Computed values

Task: estimate the TASK result for interstitial O near the SiO₂/Si₀.₅Ge₀.₅(001) interface, with Si₀.₅Ge₀.₅ strained to match Si (0.3 Å from interface 1 in a-SiO₂, bonded to 2 Si for q = 0 and to 2 Si for q = -2) (remark: one site in one model; shallow levels aren't counted).
Answer: stable charge across the gap of Si0.5Ge0.5 0.00 e

Task: estimate the r2SCAN meta-GGA result for P on Ge's site with added H near the interface of pseudomorphic Si0.5Ge0.5 on Si(001) (in the Si₀.₅Ge₀.₅, 3.5 Å away from interface 1) (remark: one site in one model; shallow levels aren't counted; the passivant doesn't stay bonded at the defect).
Answer: stable charge across the gap of Si0.5Ge0.5 0.00 e